Calculated properties

reaction Ru(EtCp)2* → Ru(EtCp)* + (EtCp)* on Ru(0001) precovered with 3.8 NH per nm², periodic surface cell of 1.59 square nanometres by harmonic transition-state theory on optB88-vdW//rev-vdW-DF2 (remark: the same calculation in rev-vdW-DF2 missed its lab check on clean surfaces' barriers; a lower path, on which other bonds change too, may exist; the path may rise further; only an estimate, as no saddle converged; may be too fast, as any rise to the separated fragments isn't counted) -> log10 of the forward rate coefficient in s⁻¹ at 200 °C -6.2, log10 of the forward rate coefficient in s⁻¹ at 300 °C -2.7, log10 of the forward rate coefficient in s⁻¹ at 400 °C -0.3, log10(sr) at 300 °C, with sr the reactive sticking coefficient without blocking by the layer -11.2
decomposition of adsorbed AlH(hfac) to adsorbed AlH and adsorbed hfac on Ir(111), hfac: hexafluoroacetylacetonate by harmonic transition-state theory on RPBE//rev-vdW-DF2 (remark: a bond is so stretched that an adsorbate may be little more than its pieces) -> log10 of the forward rate coefficient in s⁻¹ at 200 °C -5.8, log10 of the forward rate coefficient in s⁻¹ at 300 °C -2.5, log10 of the forward rate coefficient in s⁻¹ at 400 °C -0.3
dissociation of adsorbed CH3CH2CH into CH3CH2C* and H* on Al-terminated Al3Ta(110) by harmonic transition-state theory on rev-vdW-DF2 (remark: this method missed its lab check on barriers) -> log10 of the forward rate coefficient in s⁻¹ at 200 °C 5.3, log10 of the forward rate coefficient in s⁻¹ at 300 °C 6.7, log10 of the forward rate coefficient in s⁻¹ at 400 °C 7.6, log10 of the reverse reaction rate per site in s⁻¹ at unit coverages and 300 °C 10.5
Langmuir–Hinshelwood step Al(C2H5)2* + Ti(N(CH3)2)2Cl2* → Al(C2H5)2Cl* + Ti(N(CH3)2)2Cl* on the Al-terminated Al3Ti(110) facet by harmonic transition-state theory on r2SCAN+rVV10//rev-vdW-DF2 (remark: the same calculation in rev-vdW-DF2 missed its lab check on barriers; may include the slab's own magnetism) -> log10 of the forward rate constant in site⁻¹ s⁻¹ at 200 °C and unit coverages 6.0, log10 of the forward rate constant in site⁻¹ s⁻¹ at 300 °C and unit coverages 7.1, log10 of the forward rate constant in site⁻¹ s⁻¹ at 400 °C and unit coverages 7.9, log10 of the reverse reaction rate per site in s⁻¹ at unit coverages and 300 °C 6.9
H atom transfer from adsorbed CH2OH to the Al-terminated θ-CuAl2(001) surface, leaving CHOH* by harmonic transition-state theory on RPBE//rev-vdW-DF2 -> log10 of the forward rate coefficient in s⁻¹ at 200 °C -3.1, log10 of the forward rate coefficient in s⁻¹ at 300 °C -0.3, log10 of the forward rate coefficient in s⁻¹ at 400 °C 1.7, log10 of the reverse reaction rate per site in s⁻¹ at unit coverages and 300 °C 0.1
the reaction cyclo[CH(SiI)CHCHCHCH]* → cyclo[CH(Si)CHCHCHCH]* + I* on Si-terminated PtSi(011) (axes b < a < c) by harmonic transition-state theory on RPBE//rev-vdW-DF2 (remark: the saddle has no imaginary mode on a rigid slab) -> log10 of the forward rate coefficient in s⁻¹ at 200 °C 7.8, log10 of the forward rate coefficient in s⁻¹ at 300 °C 8.6, log10 of the forward rate coefficient in s⁻¹ at 400 °C 9.2, log10 of the reverse reaction rate per site in s⁻¹ at unit coverages and 300 °C 5.3
SiIN(C(CH3)(NCH(CH3)2))(CH(CH3)2)* → iPr-amd* + SiI* on the Co/Si-terminated CoSi(100) surface, iPr-amd: N,N'-diisopropylacetamidinate by harmonic transition-state theory on rev-vdW-DF2 (remark: this method missed its lab check on barriers; no saddle, as the path falls straight to the products) -> log10 of the forward rate coefficient in s⁻¹ at 200 °C 12.1, log10 of the forward rate coefficient in s⁻¹ at 300 °C 12.2, log10 of the forward rate coefficient in s⁻¹ at 400 °C 12.2, log10 of the reverse reaction rate per site in s⁻¹ at unit coverages and 300 °C 7.1
the reaction NiCl2* + H* → NiCl* + HCl* on Ni-terminated δ-Ni2Si(100) (axes b < a < c) by harmonic transition-state theory on RPBE//rev-vdW-DF2 (remark: the saddle has no imaginary mode on a rigid slab) -> log10 of the forward rate constant in site⁻¹ s⁻¹ at 200 °C and unit coverages 2.8, log10 of the forward rate constant in site⁻¹ s⁻¹ at 300 °C and unit coverages 4.6, log10 of the forward rate constant in site⁻¹ s⁻¹ at 400 °C and unit coverages 5.9, log10 of the reverse reaction rate per site in s⁻¹ at unit coverages and 300 °C 11.0
SiBr2Cl2(a) → SiBr2Cl(a) + Cl(a) on the Si-terminated (111) face of TiSi2, Strukturbericht C54 by harmonic transition-state theory on rev-vdW-DF2 (remark: this method missed its lab check on barriers) -> log10 of the forward rate coefficient in s⁻¹ at 200 °C 7.2, log10 of the forward rate coefficient in s⁻¹ at 300 °C 8.1, log10 of the forward rate coefficient in s⁻¹ at 400 °C 8.8, log10 of the reverse reaction rate per site in s⁻¹ at unit coverages and 300 °C 0.3, log10 of the reactive sticking coefficient at 300 °C -5.4
decomposition of surface-bound CH2NH to surface-bound CH2N and hydrogen adatom on W(110) by harmonic transition-state theory on RPBE//rev-vdW-DF2 -> log10 of the forward rate coefficient in s⁻¹ at 200 °C 3.7, log10 of the forward rate coefficient in s⁻¹ at 300 °C 5.4, log10 of the forward rate coefficient in s⁻¹ at 400 °C 6.6, log10 of the reverse reaction rate per site in s⁻¹ at unit coverages and 300 °C -1.1, log10 of the reactive sticking coefficient at 300 °C 0.0
reaction CN* → C* + N* on Mo/Si-terminated tetragonal MoSi2(110) by harmonic transition-state theory on RPBE//rev-vdW-DF2 -> log10 of the forward rate coefficient in s⁻¹ at 200 °C -2.5, log10 of the forward rate coefficient in s⁻¹ at 300 °C 0.1, log10 of the forward rate coefficient in s⁻¹ at 400 °C 2.0, log10 of the reverse reaction rate per site in s⁻¹ at unit coverages and 300 °C -9.4
reaction Ti(CH3CH(CH2)CH3)I3* → Ti(CH3C(CH2)CH3)I3* + H* on Al-terminated γ-TiAl(110) by harmonic transition-state theory on rev-vdW-DF2 (remark: this method missed its lab check on barriers; further bonds break past the saddle) -> log10 of the forward rate coefficient in s⁻¹ at 200 °C 3.5, log10 of the forward rate coefficient in s⁻¹ at 300 °C 5.2, log10 of the forward rate coefficient in s⁻¹ at 400 °C 6.4, log10 of the reverse reaction rate per site in s⁻¹ at unit coverages and 300 °C 5.7
cyclo[CCHCH2CHCHCHCHCH]_ad + O_ad → cyclo[CCCH2CHCHCHCHCH]_ad + OH_ad on the (111) surface of Cu by harmonic transition-state theory on optB88-vdW//rev-vdW-DF2 (remark: the same calculation in rev-vdW-DF2 missed its lab check on barriers) -> log10 of the forward rate constant in site⁻¹ s⁻¹ at 200 °C and unit coverages 6.4, log10 of the forward rate constant in site⁻¹ s⁻¹ at 300 °C and unit coverages 7.6, log10 of the forward rate constant in site⁻¹ s⁻¹ at 400 °C and unit coverages 8.5, log10 of the reverse reaction rate per site in s⁻¹ at unit coverages and 300 °C 4.5
decomposition of surface-bound MoOCl3 to surface-bound MoCl3 and oxygen adatom on Mo(321) by harmonic transition-state theory on RPBE//rev-vdW-DF2 (remark: it probably has a faster way to split; a reactant or product has no intact minimum; further bonds break past the saddle) -> log10 of the forward rate coefficient in s⁻¹ at 200 °C 9.6, log10 of the forward rate coefficient in s⁻¹ at 300 °C 10.3, log10 of the forward rate coefficient in s⁻¹ at 400 °C 10.8, log10 of the reactive sticking coefficient at 300 °C 0.0
Rh–ring bond cleavage in adsorbed Rh(cyclo[CCHCHCHCH]) on Rh(111), giving Rh* and cyclo[CCHCHCHCH]* by harmonic transition-state theory on RPBE//rev-vdW-DF2 -> log10 of the forward rate coefficient in s⁻¹ at 200 °C 3.6, log10 of the forward rate coefficient in s⁻¹ at 300 °C 5.2, log10 of the forward rate coefficient in s⁻¹ at 400 °C 6.3, log10 of the reverse reaction rate per site in s⁻¹ at unit coverages and 300 °C 11.5
dissociation of adsorbed SiCl3N(CH3)2 into SiCl2N(CH3)2* and Cl* on Si-terminated TaSi2(10-12) by harmonic transition-state theory on RPBE//rev-vdW-DF2 (remark: the reactant is unbound in this method, so this means little) -> log10 of the forward rate coefficient in s⁻¹ at 200 °C 1.4, log10 of the forward rate coefficient in s⁻¹ at 300 °C 3.2, log10 of the forward rate coefficient in s⁻¹ at 400 °C 4.4
NH3_ad + Br_ad → NH2_ad + HBr_ad on TiSi(210) (Si-terminated, b < c < a) by harmonic transition-state theory on r2SCAN+rVV10//rev-vdW-DF2 (remark: the same calculation in rev-vdW-DF2 missed its lab check on barriers) -> log10 of the forward rate constant in site⁻¹ s⁻¹ at 200 °C and unit coverages -6.7, log10 of the forward rate constant in site⁻¹ s⁻¹ at 300 °C and unit coverages -3.5, log10 of the forward rate constant in site⁻¹ s⁻¹ at 400 °C and unit coverages -1.2, log10 of the reverse reaction rate per site in s⁻¹ at unit coverages and 300 °C 9.9
decomposition of adsorbed Al(CH2CHCH2)(CH3) to adsorbed Al(CH2CHCH2) and adsorbed CH3 on Al/Co-terminated CoAl(110) by harmonic transition-state theory on r2SCAN+rVV10//rev-vdW-DF2 (remark: the same calculation in rev-vdW-DF2 missed its lab check on barriers; the slab's lower magnetic state isn't used) -> log10 of the forward rate coefficient in s⁻¹ at 200 °C 4.2, log10 of the forward rate coefficient in s⁻¹ at 300 °C 5.4, log10 of the forward rate coefficient in s⁻¹ at 400 °C 6.2, log10 of the reverse reaction rate per site in s⁻¹ at unit coverages and 300 °C 5.7
dissociation of adsorbed CH3NH into CH3N* and H* on Si-terminated Mo3Si(110) by harmonic transition-state theory on optB88-vdW//rev-vdW-DF2 (remark: the same calculation in rev-vdW-DF2 missed its lab check on barriers) -> log10 of the forward rate coefficient in s⁻¹ at 200 °C 0.1, log10 of the forward rate coefficient in s⁻¹ at 300 °C 2.5, log10 of the forward rate coefficient in s⁻¹ at 400 °C 4.1, log10 of the reverse reaction rate per site in s⁻¹ at unit coverages and 300 °C 4.5
reaction Mo((CH3)3CN)2(N(CH3)2)2(NH2)* → Mo((CH3)3CN)2(N(CH3)2)2(NH)* + H* on Mo/N-terminated β-Mo2N(001) by harmonic transition-state theory on optB88-vdW//rev-vdW-DF2 (remark: the same calculation in rev-vdW-DF2 missed its lab check on barriers) -> log10 of the forward rate coefficient in s⁻¹ at 200 °C 2.2, log10 of the forward rate coefficient in s⁻¹ at 300 °C 4.3, log10 of the forward rate coefficient in s⁻¹ at 400 °C 5.8, log10 of the reverse reaction rate per site in s⁻¹ at unit coverages and 300 °C 1.8
reaction Ni(iPr-amd)2* → Ni(CH3CH(CH2)NC(CH3)NCH(CH3)CH3)(iPr-amd)* + H* on Al/Ni-terminated NiAl(110) precovered with 8.5 H per nm², 1.64 nm² cell, iPr-amd: N,N'-diisopropylacetamidinate by harmonic transition-state theory on rev-vdW-DF2 (remark: this method missed its lab check on clean surfaces' barriers; may be too fast, as any rise to the separated fragments isn't counted) -> log10 of the forward rate coefficient in s⁻¹ at 200 °C 1.8, log10 of the forward rate coefficient in s⁻¹ at 300 °C 3.9, log10 of the forward rate coefficient in s⁻¹ at 400 °C 5.4
dissociation of adsorbed cyclo[C(CH2CH3)(SiI3)CHCHCHCH] into adsorbed EtCp and SiI3 on the Si-terminated IrSi(011) surface (lattice parameters b < a < c) by harmonic transition-state theory on r2SCAN+rVV10//rev-vdW-DF2 (remark: the same calculation in rev-vdW-DF2 missed its lab check on barriers) -> log10 of the forward rate coefficient in s⁻¹ at 200 °C 0.9, log10 of the forward rate coefficient in s⁻¹ at 300 °C 3.3, log10 of the forward rate coefficient in s⁻¹ at 400 °C 5.0, log10 of the reverse reaction rate per site in s⁻¹ at unit coverages and 300 °C -12.0, log10 of the reactive sticking coefficient at 300 °C 0.0
formation of SiH3SiHSiH3* and H* from Si3H8* on the Ni/Si-terminated NiSi(111) slab at an initial coverage of 2.6 Si* per nm², periodic surface cell of 1.16 square nanometres by harmonic transition-state theory on optB88-vdW//rev-vdW-DF2 (remark: the same calculation in rev-vdW-DF2 missed its lab check on clean surfaces' barriers) -> log10 of the forward rate coefficient in s⁻¹ at 200 °C 8.9, log10 of the forward rate coefficient in s⁻¹ at 300 °C 9.4, log10 of the forward rate coefficient in s⁻¹ at 400 °C 9.7, log10 of the reverse reaction rate per site in s⁻¹ at unit coverages and 300 °C 3.1, log10 of the reactive sticking coefficient at 300 °C -1.7
reaction Ir(C2H4)(Cp)* → Ir(Cp)* + C2H4* on Al/Ir-terminated IrAl(110) by harmonic transition-state theory on optB88-vdW//rev-vdW-DF2 (remark: the same calculation in rev-vdW-DF2 missed its lab check on barriers) -> log10 of the forward rate coefficient in s⁻¹ at 200 °C 2.1, log10 of the forward rate coefficient in s⁻¹ at 300 °C 4.3, log10 of the forward rate coefficient in s⁻¹ at 400 °C 5.8, log10 of the reverse reaction rate per site in s⁻¹ at unit coverages and 300 °C -1.3